formula; space group; case; functional; remark; result
La2Ag2O5; C2/m; at 2 GPa; PBEsol; -; density of states within about 0.2 eV of the Fermi energy 0.278 states/eV per atom
orthorhombic AuCuZr2; Cmmm; -; MS-PBEl; -; "density of states within about 0.2 eV of the Fermi energy 0.994 states/eV per atom; mean Fermi velocity ⟨v_F⟩ 4.806 10⁵ m/s"
Y2AgSi; Amm2; -; LDA; -; "density of states within about 0.2 eV of the Fermi energy 0.821 states/eV per atom; mean Fermi velocity ⟨v_F⟩ 2.477 10⁵ m/s; orientationally averaged unscreened plasma frequency 2.401 eV; product of resistivity and electron mean free path, averaged over directions 27.54 10⁻¹⁶ Ω m²"
Ti2Ir; I4/mmm; -; BEEF-vdW; -; "density of states within about 0.2 eV of the Fermi energy 0.443 states/eV per atom; mean Fermi velocity ⟨v_F⟩ 4.322 10⁵ m/s; isotropic shear modulus μ (Hill approximation) 98.16 GPa; polycrystalline Young's modulus (Hill) 249.0 GPa; stiffness matrix element C11 301.1 GPa; stiffness matrix element C12 117.4 GPa"
trigonal CaGa2In2; P-3m1; -; LDA; -; density of states within about 0.2 eV of the Fermi energy 0.363 states/eV per atom
tetragonal As3LiTi2; P-4m2; -; PBEsol; -; "density of states within about 0.2 eV of the Fermi energy 0.504 states/eV per atom; isotropic shear modulus μ (Hill approximation) 45.07 GPa; polycrystalline Young's modulus (Hill) 118.6 GPa; stiffness matrix element C11 173.9 GPa; stiffness matrix element C12 86.02 GPa; stiffness matrix element C13 68.51 GPa"
tetragonal Pd3Pt4Si; I4/mmm; -; r²SCAN; -; density of states within about 0.2 eV of the Fermi energy 0.961 states/eV per atom
cubic AgAlGaRu; F-43m; -; HSE03; -; "density of states within about 0.2 eV of the Fermi energy 0.405 states/eV per atom; mean Fermi velocity ⟨v_F⟩ 7.388 10⁵ m/s"
ZrN; P-62m; -1.2% biaxial strain in the (0001) plane; LDA; -; density of states within about 0.2 eV of the Fermi energy 0.677 states/eV per atom
hexagonal MoPtS2Se2; P-6m2; -; LDA; -; density of states within about 0.2 eV of the Fermi energy 0.530 states/eV per atom
orthorhombic In2Na4PSb; Amm2; on the lattice of Na4Ag2PSb; HSE12s; -; density of states within about 0.2 eV of the Fermi energy 0.458 states/eV per atom
LaInZnSn; Pmmm; -; SCAN+rVV10; -; density of states within about 0.2 eV of the Fermi energy 0.444 states/eV per atom
tetragonal Mn3Nb2V; P4/mmm; -; LDA; -; density of states within about 0.2 eV of the Fermi energy 0.408 states/eV per atom
trigonal C2Ge2Mn3Mo; P3m1; -; r²SCAN+rVV10; -; "density of states within about 0.2 eV of the Fermi energy 0.516 states/eV per atom; degree of spin polarisation around E_F 5.46 %; maximum local spin moment 2.216 μB"
WAgGa; P4/nmm; -; r²SCAN+SOC; -; density of states within about 0.2 eV of the Fermi energy 0.292 states/eV per atom
NbRuMo4; P3m1; -; optB86b-vdW; -; density of states within about 0.2 eV of the Fermi energy 0.809 states/eV per atom
rhombohedral AgCa2FeO6; R-3; on the lattice of Sr2FeAgO6; PBEsol; -; "density of states within about 0.2 eV of the Fermi energy 0.487 states/eV per atom; degree of spin polarisation around E_F 6.29 %; maximum local spin moment 2.360 μB"
TiP-type AsZr; -; +3.6% shear strain between [11-20] and [0001]; rSCAN; -; "density of states within about 0.2 eV of the Fermi energy 0.320 states/eV per atom; E(ε) − E(0) 9.488 meV per atom; shearing stress 4.128 GPa"
monoclinic AgCoTe4; P2/m; at 0.5 GPa; r²SCAN; -; density of states within about 0.2 eV of the Fermi energy 0.404 states/eV per atom
tetragonal CuMoTi; P4/nmm; +0.75% biaxial strain in the (100) plane; TASK; -; density of states within about 0.2 eV of the Fermi energy 0.459 states/eV per atom
rhombohedral Sb; -; -3% biaxial strain in the (10-10) plane; v2-sregTM; -; density of states within about 0.2 eV of the Fermi energy 0.086 states/eV per atom
tetragonal Ti2VZn; P4/mmm; -; HISS+SOC; -; "density of states within about 0.2 eV of the Fermi energy 0.674 states/eV per atom; mean Fermi velocity ⟨v_F⟩ 3.487 10⁵ m/s"
monoclinic PdSn3Y2; Cm; on the lattice of Ca2PdSn3; PBEsol; doubtful: a control may not isolate what it is meant to, or may not be quite as described; density of states within about 0.2 eV of the Fermi energy 0.513 states/eV per atom
orthorhombic AlZn2; Cmmm; -; HSE06; -; density of states within about 0.2 eV of the Fermi energy 0.251 states/eV per atom